First-principles data

| crystal | system | method | remark | result |
|---|---|---|---|---|
| magnesium substituting for indium near the interface of amorphous Al2O3 on amorphous In3GaZn2O8 | d_int = 2.4 Å (in a-In3GaZn2O8, from interface #1) | TASK | one site in one model; a metastable level in HSE06; the glass itself may hold the carrier; includes a wider rearrangement of the stack; the same calculation in HSE06 missed its lab check | E_t − E_v (+1/0), a-In3GaZn2O8 0.51 eV |
| near-interfacial V_In defect containing 2 added H atoms, a-HfO2 on a-In3GaZn2O8 | d_int = 3.2 Å (in a-In3GaZn2O8, from interface #1) | HISS | one site in one model; a metastable level in HSE06; the same calculation in HSE06 missed its lab check | E_t − E_v (0/-1), a-In3GaZn2O8 1.02 eV |